First-principles data

formula	space group	system	experiment	theory	remark	result
bare Co(0001)	-	ordered monolayer of the amine C4H11N (R-NH2 → RNH2*, R = butyl)	-	optB88-vdW on rev-vdW-DF2 geometries	this kind of calculation missed its lab check	packing density with the lowest energy per molecule (out of 3.81, 4.76 and 5.44) 3.81 molecules/nm²
N-site W substitutional in a freestanding hexagonal BN sheet	-	-	-	r2SCAN+rVV10	-	most stable charge with Fermi level in mid gap 0.00 e
amorphous Ta2O5 with 4.7 OH per nm²	-	bis(ethylcyclopentadienyl)ruthenium adsorbed on a full inhibitor layer of butylphosphonic acid (bound by BuPO3H2 + OH* → PC4H10O3* + H2O; 4.7 per nm²), 1.27 nm² cell, gas at 10 Pa	-	transition-state theory on rev-vdW-DF2//r2SCAN+rVV10	not checked against measurements; one patch of a glass that a learned potential made; the slab has a lower form; with estimated vibrations	log10 of the equilibrium fractional coverage by the intact molecule, ignoring reactions (250 °C) -9.2
the gas-phase dissociative electron attachment e⁻ + GeMeF3 → GeMeF2⁻ + F	-	-	-	PBE0-D3(BJ)//ωB97X-D3(BJ)	not checked against measurements	thermochemical threshold energy at 0 K 2.97 eV
gaseous Si(iPr)4	-	name: tetraisopropylsilane	-	ωB97X-D3(BJ)	-	Si-C distance (center to ligand) 1.898 Å; smallest C-Si-C angle 107 degrees; largest C-Si-C angle 114 degrees
gaseous [Y(SH)3]2	-	-	-	PBE0-D3(BJ)	-	dipole moment 0.57 D; HOMO energy -7.39 eV; calculated HOMO-LUMO gap 4.78 eV; zero-point energy 145.9 kJ/mol; standard entropy at 298 K 571 J/(mol K); harmonic wavenumber of the strongest infrared band 325 cm-1
an adlayer of C6H6 on Si-terminated C49-TiSi2(021) (axes a < c < b)	-	1.9 nm² cell	-	rev-vdW-DF2	not checked against measurements; at best metastable in rev-vdW-DF2	mean adsorption energy per adsorbate (negative if bound) (2.6 per nm²) -0.41 eV
alpha-Ti	P63/mmc	vanadium (V, which isn't a vacancy) on Ti's site	-	RPBE	the same calculation in PBEsol missed its lab check	lowest principal value of the elastic dipole (positive if it expands the crystal) -2.7 eV; middle principal value of the elastic dipole (positive if it expands the crystal) -2.7 eV; highest principal value of the elastic dipole (positive if it expands the crystal) -2.3 eV
bond scission of adsorbed CH3CH2OH that gives CH3CHOH* and H* on tungsten (110)	-	-	-	optB88-vdW//rev-vdW-DF2	not checked against measurements	reaction energy (each species adsorbed separately) -0.41 eV
formation of [SnCl(OH)3(H2O)2] and H2O from [Sn(OH)4(H2O)2], Cl⁻ and H⁺ in aqueous solution	-	-	-	ωB97M-V/SMD//B3LYP-D4 with 12 explicit outer waters	not checked against measurements, and ωB97M-V/SMD's mean absolute error on binding constants is 1.8 log units	log10 of the equilibrium constant at 25 °C 3.7; standard Gibbs energy of reaction at 25 °C -21.3 kJ/mol
an O vacancy holding two H in amorphous InGaZnO4 of low density (5.53 g/cm³)	-	mean over sites	-	HISS	a learned potential made the glass; not checked against measurements	lowest single-hop barrier (charge 0, H moves among the metals) 0.87 eV; lowest single-hop barrier (charge 0, from two H on metals to H2) 1.74 eV; lowest single-hop barrier (charge 0, from two H on metals to one H on metal and a hydroxyl) 1.97 eV
Ru2Al3	I4/mmm	vacancy-mediated Al self-diffusion jump, initial site Al 2a, final site Al 4e, jump distance 2.77 Å, jump vector [0, 0, -0.19] in crystal coordinates	-	PBEsol + a wind-force scattering model	the same calculation in r2SCAN missed its lab check; its sign is often wrong in transition metals	electron-wind coefficient K, the wind's effective charge times the resistivity (negative if pushed along the electron flow) (current along the jump) -81 μΩ cm
gas-phase reaction Al(CH3CH(CH2)CH3)2(CH3) → AlH(CH3CH(CH2)CH3)(CH3) + CH3C(CH2)CH3	-	-	-	CCSD(T)//PBE0-D3(BJ)	the same calculation in ωB97M-V missed its lab check	reaction enthalpy at 298 K 101.6 kJ/mol
amorphous In-Ga-Zn oxide (In:Ga:Zn = 4:1:1)	-	O atom (bonded to 3 In and 1 Zn; 3.44 Å from the defect) at an O vacancy (charge 0; the missing O was bonded to 3 In; nearest metals In at 1.5 Å, In at 1.9 Å, In at 2.9 Å, In at 3.5 Å and In at 3.7 Å)	-	DFT-r2SCAN	not checked against measurements; a learned potential made the glass; the structure isn't a minimum in HSE06; with the core hole its sign may differ	initial-state O 1s binding-energy shift (relative to its element's mean in the defect-free film) 0.03 eV; initial-state O 1s binding-energy shift (relative to the same atom without the defect) -0.06 eV
OH-terminated amorphous SiO2 (4.1 OH nm⁻²)	-	C6H6 adsorbed, surface cell area 1.45 nm², p = 10 Pa	-	transition-state theory on rev-vdW-DF2//r2SCAN+rVV10	not checked against measurements; one patch of a glass that a learned potential made; the slab has a lower form	log10 of the equilibrium fractional coverage by the intact molecule, ignoring reactions (250 °C) -5.8
CuAl2	I4/mcm	freestanding 0.75-nm-thick (101)-oriented thin film, 12 atomic layers thick, terminated on each side by Al 0.34 Å above the next Cu plane before relaxation, ordered top-side H adsorption at 4.3×10¹⁴ atoms/cm²	-	DFT-r2SCAN	-	density of states at the Fermi level (per atom of the conductor) 0.361 states/(eV atom)
the gas-phase abstraction ZrCl4 + SiCl3 → ZrCl3 + SiCl4	-	-	-	transition-state theory with Eckart tunneling on ωB97M-V//ωB97X-D3(BJ)	not checked against measurements	log10 of the rate constant in cm³ molecule⁻¹ s⁻¹ (100 °C, high-pressure limit) -18.2; log10 of the rate constant in cm³ molecule⁻¹ s⁻¹ (200 °C, high-pressure limit) -17.5; log10 of the rate constant in cm³ molecule⁻¹ s⁻¹ (300 °C, high-pressure limit) -17.0; log10 of the rate constant in cm³ molecule⁻¹ s⁻¹ (400 °C, high-pressure limit) -16.7
c-Si	-	Cu_Si defect	Si (Fd-3m): defect level below the conduction band 0.16 eV (for Cu, double acceptor, substitutional), defect level below the conduction band 0.167 eV (for Cu, substitutional, double acceptor, -/2- transition, thermal activation energy, DLTS)	r2SCAN with HSE06 band edges	less sure for a partly filled d or f shell; a charge may not be stable; this method missed its lab check	transition level above valence band (-1/-2) 1.07 eV; transition level below conduction band (-1/-2) 0.07 eV
the gas-phase dissociation SbFCl2 → SbFCl + Cl	-	-	-	r2SCAN-D4//ωB97X-D3(BJ)	not checked against measurements	bond dissociation energy at 0 K 3.52 eV
amorphous HfO2 with 6.7 OH per nm²	-	C atom (bonded to H, N and 2 C; one of 2 alike) of intact adsorbed SiH3(NiPr2), coverage 0.84 per nm²	-	r2SCAN+rVV10	one small patch, and a learned potential made the glass	bond length C-H 1.10 Å; bond length C-N 1.47 Å; bond length C-C 1.53 Å; height above the adsorbate-free surface's top heavy atom 0.0 Å
SiCl2F(ads) → SiCl2(ads) + F(ads) on Si-terminated PtSi(011) (axes b < a < c)	-	-	-	harmonic transition-state theory on RPBE//rev-vdW-DF2	-	log10 of the forward rate constant in s⁻¹ (200 °C) 2.8; log10 of the forward rate constant in s⁻¹ (300 °C) 4.5; log10 of the forward rate constant in s⁻¹ (400 °C) 5.7; log10 of the backward rate constant in s⁻¹ (300 °C, per site at unit coverages) 3.8
gaseous TaHCl3	-	name: trichlorohydridotantalum	-	binary-encounter-Bethe (BEB) theory on Hartree-Fock orbitals with an ωB97M-V threshold	not checked against measurements; Hartree-Fock's electronic state may differ from DFT's	peak total electron-impact ionization cross section 13.5 Å²; electron energy at the peak of the ionization cross section 71 eV
BaAu2Sb2	P21/m	structure optimized with r2SCAN, axes chosen so that c > a > b	-	r2SCAN + Boltzmann transport with a constant relaxation time	this method missed its lab check on Hall coefficients for a constant mean free path; without dispersion, so weakly bound layers or chains may lie too far apart; so anisotropic that a polycrystal's value can lie far from the mean	ordinary weak-field Hall coefficient at 295 K (negative if electron-like) (averaged over directions) 5.34 ×10⁻¹⁰ m³/C
gaseous AsH2(tBu)	-	name: (tert-butyl)arsine	-	ωB97M-V//ωB97X-D3(BJ)	-	change in the cation's energy on relaxing from the neutral's geometry -0.54 eV
one Br atom on freestanding N-doped porous graphene (one C₆ ring removed, N substituting for the 6 rim atoms)	-	-	-	rev-vdW-DF2 on r2SCAN+rVV10 geometries	barely checked against measurements	binding energy (at its deepest site, against the free atom, positive if bound) 0.61 eV; energy relative to ½ Br2 (at its deepest site) 0.62 eV
β-Si3N4(0001) with 6.0 NH2/nm² and 6.0 NH/nm²	-	band of the N-H stretch of weakly hydrogen-bonded NH2 bonded to Hf and Si (the lower in wavenumber of 2 such; one mode per cell) at the reacting site after the step N-HfCl3* + NH3 → N-HfCl2(NH2)* + HCl (earlier: HfCl4 binds at N-H and loses Cl as HCl), lateral cell size 1.5 nm²	-	r2SCAN+rVV10	the product may have lower forms	mean length of the stretching bonds 1.022 Å; Cartesian force constant between the bond's two atoms (along the bond) 37.8 eV/Å²; hydrogen-bond length from H to Cl 2.29 Å
a-GaZnO (Ga:Zn = 1:5)	-	Zn atom (bonded to 4 O; 3.36 Å from the defect) at interstitial H (charge -1; as a hydroxyl; nearest metals Zn at 2.3 Å, Zn at 2.4 Å, Ga at 2.5 Å, Zn at 2.5 Å and Zn at 2.6 Å)	-	HSE06 on r2SCAN geometries	such values missed their lab check; a learned potential made the glass; it may ionize in a larger cell; metals trap two of the electrons, and in HSE06 such forms are almost never as stable as charge +1; includes a lasting rearrangement of the glass	quadrupole coupling C_Q of ⁶⁷Zn 30.8 MHz
CH3NCCH2(ads) on NiAl(110) with Al/Ni termination	-	-	-	optB88-vdW//rev-vdW-DF2	the same calculation in rev-vdW-DF2 missed its lab check	adsorption energy (negative if bound) -1.91 eV; formation energy (against CH4(g), NH3(g) and H2(g)) 3.12 eV
non-crystalline In–Ga–Zn oxide with [In]:[Ga]:[Zn] = 1:3:2	-	O atom (bonded to 2 Ga and 2 Zn; 3.73 Å from the defect) at an O vacancy holding one H (charge -1; as H on metal; the missing O was bonded to 3 Ga; nearest metals Ga at 1.6 Å, Ga at 1.8 Å, Ga at 2.1 Å, Ga at 3.4 Å and Ga at 3.6 Å)	-	LAK on r2SCAN geometries	such values missed their lab check; a learned potential made the glass; metals trap two of the electrons, and in HSE06 such forms are almost never as stable as charge +1	quadrupole coupling C_Q of ¹⁷O -3.69 MHz
V_O defect in a TiN(111)–orthorhombic Hf0.5Zr0.5O2–TiN(111) capacitor with 5.6×10¹⁴ cm⁻² of excess oxygen	-	6.3×10¹³ defects/cm² in orthorhombic Hf0.5Zr0.5O2, on sites bonded to 2 Hf and 2 Zr, 8.9 Å from the electrode's outermost atomic layer at interface 1	-	DFT-r2SCAN	one site in one model; the oxide holds a little charge at the Fermi level	charge state at the electrode's Fermi level 0.00 e
gas-phase dissociative ionization e⁻ + SiH3(Me-amd) → SiH3⁺ + Me-amd + 2 e⁻	-	Me-amd: N,N'-dimethylacetamidinato	-	r2SCAN-D4//ωB97X-D3(BJ)	not checked against measurements	thermochemical threshold energy at 0 K 11.89 eV
monoclinic (P21/c) ZrO2 with Si on 6.25% of the cation sites	-	clamped to the polar phase's (001) plane at +2% biaxial strain, in its own lowest orientation, one quasi-random Zr30Si2O64 cell	-	r2SCAN+rVV10	-	mean Born effective charge of Si 4.07 e; mean Born effective charge of Zr 5.26 e; mean Born effective charge of O -2.59 e